Within r²SCAN+rVV10, the band of the symmetric Al-O stretch of OH bonded to two Al and Ru (mixed with the Al-O stretch of O bonded to two Al and Ru; one mode per cell) at the reacting site after the step O-H* + RuCp2 → O-Ru(C5H5)* + CpH on hydroxylated α-Al2O3(0001), with 15.3 bridging OH per nm² (1.4 nm² cell) (remark: the product may have lower forms; less sure, as it couples to atoms that were held) is found to have a contribution of the assigned motion to the band of 54 %. The band of the rock of CH3 bonded to C (mixed with the C-C stretch of CH3 bonded to C; one mode per cell) at the reacting site after the step Ru(EtCp)2 → C14H17Ru* + H* (Ru(EtCp)2 dissociates at a C-H bond of an ethyl's CH3) on Ir(111) surface with a (2×2) overlayer of O in fcc hollows at 0.25 ML coverage (1.0 nm² supercell) was studied in r²SCAN+rVV10 (remark: the product may have lower forms), where its contribution of the assigned motion to the band equals 43 %. Within r²SCAN+rVV10, the band of the bend of OH bonded to Si (the lower in wavenumber of 2 such; one mode per cell) at the reacting site after the step O-SiMe3* + SiH(NMe2)3 → O-SiH(NMe2)2* + SiMe3(NMe2) (earlier: SiMe3(NMe2) binds at O-H and loses NMe2 as HNMe2) on SiO2(101) (α-cristobalite, 4.9 single silanols/nm²) (1.6 nm² supercell) (remark: the product may have lower forms) is found to have a contribution of the assigned motion to the band of 60 %. Within r²SCAN+rVV10, the band of the antisymmetric Hf-O stretch of O bonded to three Hf and Mo (mixed with the Hf-F stretch of F bonded to Hf and Mo; one mode per cell) at the reacting site after the step MoF6 → MoF5* + F* on bare m-HfO2(-111) (1.3 nm² supercell) (remark: other bonds also changed, which the equation doesn't show; the product may have lower forms; less sure, as it couples to atoms that were held) is found to have a contribution of the assigned motion to the band of 67 %. The band of the rock of CH3 bonded to N (the highest in wavenumber of 3 such; one mode per cell) at the reacting site after the step SiMe3(NMe2) → SiMe3* + NMe2* on Ru(0001), with a quarter layer of O in hcp hollows (2×2) (1.0 nm² cell) was studied in r²SCAN+rVV10 (remark: the product may have lower forms), where its contribution of the assigned motion to the band equals 76 %. Within r²SCAN+rVV10, the band of the rock of CH3 bonded to N (mixed with the antisymmetric N-C stretch of CH3 bonded to N; the 4th highest in wavenumber of 4 such; one mode per cell) at the reacting site after the step SiMe3(NMe2) → SiMe3* + NMe2* on Mo(110) covered by half a monolayer of O in 3-fold hollow sites with (2×1) periodicity (1.1 nm² supercell) (remark: the product may have lower forms) is found to have a contribution of the assigned motion to the band of 48 %. Within r²SCAN+rVV10, the band of the bend of OH bonded to In and Zn (mixed with the Ga-O stretch of O bonded to Ga and Si; the lower in wavenumber of 2 such; one mode per cell) at the reacting site after the step O-H* + O-SiH2(NEt2)* → (O)2SiH2* + HNEt2 (earlier: SiH2(NEt2)2 binds at O-H and loses NEt2 as HNEt2) on amorphous InGaZnO4 with 6.9 OH per nm² (1.2 nm² cell) (remark: one small patch, and a learned potential made the glass; the product may have lower forms; less sure, as it couples to atoms that were held) is found to have a contribution of the assigned motion to the band of 52 %. Within r²SCAN+rVV10, the band of the symmetric Si-C stretch of CH bonded to three Si (mixed with the Si-P stretch of PH2 bonded to Si; one mode per cell) at the reacting site after the step PH3(g) → PH2* + H* (at the two atoms of one dimer (bare Si and bare C)) on clean, 2×1-reconstructed (001) face of silicon (2.4 nm² supercell) (remark: the product may have lower forms; less sure, as it couples to atoms that were held) is found to have a contribution of the assigned motion to the band of 46 %. Within r²SCAN+rVV10, the band of the rock of NH2 bonded to Hf (one mode per cell) at the reacting site before the step N-HfCl(NH2)2* + NH3 → N-Hf(NH2)3* + HCl (earlier: HfCl4 binds at N-H and loses Cl as HCl, then NH3 replaces the grafted group's Cl with NH2, releasing HCl (twice)) on β-Si3N4(0001) with 6.0 NH2 and 6.0 NH per nm² (1.5 nm² cell) (remark: less sure, as it couples to atoms that were held) is found to have a contribution of the assigned motion to the band of 53 %.